When an O vacancy near the interface of amorphous Al2O3 on amorphous InGaZn4O7 (5.2 Å into the amorphous Al2O3 from interface 1) is calculated with HSE06 (remark: one site in one model; shallow levels aren't counted; a nearby site is lower; a lower state of another sort isn't counted; includes a wider rearrangement of the stack; a lower structure may be missing), the lowest-formation-energy charge state across the whole amorphous InGaZn$_4$O$_7$ band gap is 2 e.

When interstitial H near the interface of amorphous Al2O3 on β-Ga2O3(-201) (1.2 Å into the amorphous Al2O3 from interface 2, bonded to 1 O at charge +1, bonded to 1 Ga at charge -1) is calculated with HSE06 (remark: one site in one model; one charge is only metastable; this method missed its lab check; includes rebonding), the vertical level above valence band of β-Ga2O3 (charge 0 to +1) is 0.43 eV, the E(q = +1, geometry of q = 0) − E(q = +1, relaxed geometry) is 5.44 eV and the mass-weighted structural difference between the equilibrium geometries in charge states +1 and 0 is 4.2 amu^½ Å.

We ran r²SCAN-D4//PBE0-D3(BJ) on the gas-phase reaction Hf(OtBu)4 → Hf(OH)(OtBu)3 + Me2C=CH2 (remark: not checked against measurements) and found that its 298 K reaction enthalpy is 74.5 kJ mol⁻¹.

When a surface Ru atom (bonded to H, 6 Al and 4 Ru; level with the adsorbate-free surface's top heavy atom; one of 2 alike) beside reacted SiH2Cl2 (split into ClSi (on Ru), 2 × H (on Ru) and Cl (on Al and Ru)) on bare RuAl (110) substrate (coverage 1.00 per nm²) is calculated with PBEsol ΔSCF on r²SCAN+rVV10 geometries (remark: its lab check passed, but had no case like this; other products may be lower), the E$_B$(Ru 3d5/2) − E$_B$(substrate Ru 3d5/2) is -0.05 eV.

We ran r²SCAN+rVV10 on a vacuum-separated HfO$_2$ (101) slab containing 6 cation planes and constructed from the tetragonal structure (space group P42/nmc) (indexed on a 3.6 × 3.6 × 5.2 Å cell, bare, doped with 2 N for O and 1 O vacancy per 45 Å² cell, dopants in the second cation layer) (remark: not checked against measurements; the doped film is only metastable) and found that its dopant solution energy referenced to NH$_3$ (taken up) and H$_2$O (released) is 2.449 eV per N and its vacuum-level offset of the doped film minus that of the undoped film (dopant-side face relative to the opposite face) is -1.00 eV.

We ran ωB97M-V//ωB97X-D3(BJ) on gaseous PCl(NEt2) (name: chloro(diethylamido)phosphorus) (remark: not checked against measurements) and found that its adiabatic ionisation potential (AIP) is 6.36 eV.

When the reaction BBB* → B2* + B* on Si-terminated CoSi2(111) is calculated with harmonic transition-state theory on rev-vdW-DF2 (remark: this method missed its lab check on barriers; a pose that displaces a surface atom is lower; the saddle has no imaginary mode on a rigid slab; the surface itself rearranges; a lower path, on which other bonds change too, may exist), the log10 of the rate constant of the forward reaction in s⁻¹ at 200 °C is 3.9, the log10 of the rate constant of the forward reaction in s⁻¹ at 300 °C is 5.4 and the log10 of the rate constant of the forward reaction in s⁻¹ at 400 °C is 6.4.

When a free-standing 1.87 nm thick (111) film of cubic cobalt monoaluminide (CoAl) in Pm$\bar{3}$m, cubic (23 atomic layers, both faces Al-terminated, 300 K, current along [10-1]) is calculated with PBEsol (remark: not checked against measurements), the width-normalised Sharvin conductance G$_{Sh}$/W is 10.9 G₀/nm, the Sharvin conductance per unit area is 0.449 ×10¹⁵ S/m², the ballistic conductance per unit area relative to bulk is 1.03 and the conductivity normalised by its bulk value at the same constant τ is 0.800.